First-principles data

HSE06 on r2SCAN geometries gives an O atom (neighbours Ga at 1.81 Å (which has 4 O), In at 2.13 Å (6 O), In at 2.20 Å (5 O), In at 2.63 Å (5 O); 2.5 Å from the defect) at an O vacancy (charge 0; the missing O was bonded to 2 In and 1 Ga; nearest metals Ga at 1.5 Å, In at 1.8 Å, In at 2.4 Å, Zn at 3.2 Å and Zn at 3.2 Å) in melt-quenched amorphous InGaZnO4 (quench rate 3 K/ps) (remark: such values missed their lab check; a learned potential made the glass) a ¹⁷O QCC (C_Q) of 3.88 MHz and an asymmetry parameter of the nuclear quadrupole interaction of 0.79.